DFT results

formula	space group	case	theory	remark	result
tetragonal Li2SnGeSe4	I-42m	-	AM05	doubtful	conduction-band effective mass 0.30 mₑ
ReO3-type aluminum fluoride	-	-	PBEsol	without LO-TO splitting	highest-frequency Γ mode without LO–TO splitting 661 cm-1
Ca3Zn2Ga	P-3m1	+1% biaxial strain in the (10-10) plane	WC	-	density of states within about 0.4 eV of the Fermi energy 0.570 states/eV per atom
trigonal Co2Al3	P-3m1	same cell size and shape as Co2Ga3	LDA	-	density of states within about 0.2 eV of the Fermi energy 0.755 states/eV per atom
trigonal NbW3Se7Te	P3m1	-	TM	-	density of states within about 0.4 eV of the Fermi energy 0.274 states/eV per atom
orthorhombic Mo3Pt5	Pmm2	-	PET-OMat-S (machine-learned potential)	-	enthalpy of formation -0.24 eV per atom
C4H2N2O4	P21/c	at 3 GPa	HSEsol	-	calculated E_gap 3.60 eV
tetragonal Zn2SnSiP4	I-4	-	LDA	without LO-TO splitting	highest-frequency Γ mode without LO–TO splitting 469 cm-1
trigonal ScAl6GaP8	P3m1	-	r2SCAN	-	conduction-band effective mass 2.38 mₑ
rhombohedral LaZrO2	R-3m	-	PBEsol	-	enthalpy of formation -2.77 eV per atom
monoclinic TaNiPt	C2/m	biaxial ε_∥ = +3%, (001) plane	optPBE-vdW	-	density of states within about 0.4 eV of the Fermi energy 0.566 states/eV per atom
tetragonal Au2InSb	P4/mmm	-	LDA	-	density of states within about 0.2 eV of the Fermi energy 0.400 states/eV per atom; mean Fermi speed 10.33 10⁵ m/s
monoclinic Cs2RbTl3I6	C2/m	-	PBEsol	-	calculated E_gap 2.88 eV
tetragonal Co4IrAl5	P4/mmm	-	MACE-MPA-0 (machine-learned potential)	-	elastic constant C44 132.9 GPa; Poisson's ratio (Voigt–Reuss–Hill average) 0.259; polycrystalline longitudinal sound velocity 6.752 km s⁻¹; transverse acoustic velocity v_T in polycrystalline form 3.851 km s⁻¹; Debye temperature from elastic constants 555.8 K
orthorhombic Ga4Al3P3As4	Imm2	-	SevenNet-0 (machine-learned potential)	-	G_Hill 31.67 GPa; E_Hill 82.64 GPa; Poisson's ratio (Voigt–Reuss–Hill average) 0.305; Vickers hardness (empirical model) 4.782 GPa; polycrystalline longitudinal sound velocity 5.316 km s⁻¹; transverse acoustic velocity v_T in polycrystalline form 2.817 km s⁻¹
Ga3AlN3P	Pm	-	WC	doubtful: it includes the strain energy of another functional's geometry	enthalpy of formation -0.49 eV per atom